When Ag2Al6AsP3S4 in Pmc2_1 is calculated with r²SCAN, the atomic volume is 21.2 Å³ per atom. We ran r2SCAN+U on LiAg2CeF6 in Fm-3m and found that its ρ is 5.42 g cm⁻³, its decomposition energy (negative if stable) is 231 meV atom⁻¹ and its density of states at the Fermi level is 0.45 per eV per atom. We ran r²SCAN on Ba4Ti8As8O3 in P4/mmm and found that its ρ is 5.44 g cm⁻³, its decomposition energy (negative if stable) is 39 meV atom⁻¹, its cohesive energy is 4.99 eV atom⁻¹ and its density of states at the Fermi level is 0.25 per eV per atom. We ran r²SCAN on Tb4Zr2N5 in P-3m1 (remark: 4f moments left out) and found that its magnetization M is 0.00 μB/atom. When the (210) surface of CdZn3S4 in Pmn21 is calculated with r2SCAN+rVV10, the surface energy is 0.60 J/m². We ran r²SCAN on CaY2C6 in I4/mmm and found that its magnetization M is 0.00 μB/atom. When the (001) surface of VGa2Al in I-4m2 is calculated with r2SCAN+rVV10, the surface energy is 1.96 J/m². When Th6Pd16Al7 in Fm-3m is calculated with r²SCAN, the enthalpy of formation is -0.88 eV atom⁻¹. We ran r²SCAN on Rh4IrCd2SiB2 in P4/mbm and found that its modulus of rigidity (G) is 90 GPa and its Young's modulus E is 239 GPa. We ran r2SCAN+rVV10 on Zn3SeO6 in R-3 and found that its magnetization M is 0.00 μB/atom. We ran r²SCAN on a (112) slab of distorted antiperovskite Ca3AsN and found that its surface energy is 0.94 J/m². We ran r2SCAN+rVV10 on a (331) slab of ZrTaRu2 in Fm-3m and found that its workfunction is 3.83 eV. We ran r2SCAN+rVV10 on CsZr8W60Bi8 in Cmmm and found that its ρ is 15.48 g cm⁻³, its decomposition energy (negative if stable) is 75 meV atom⁻¹, its cohesive energy is 7.48 eV atom⁻¹ and its density of states at the Fermi level is 0.39 per eV per atom. We ran r²SCAN on LiMg15Al2Te18 in P-1 and found that its ρ is 3.72 g cm⁻³, its decomposition energy (negative if stable) is 38 meV atom⁻¹ and its cohesive energy is 3.06 eV atom⁻¹. When a (10-10) slab of LuGa3 in P6_3/mmc is calculated with r2SCAN+rVV10, the workfunction is 4.55 eV. When the (10-10) surface of W2Be3Si in P63/mmc is calculated with r²SCAN, the workfunction is 4.98 eV.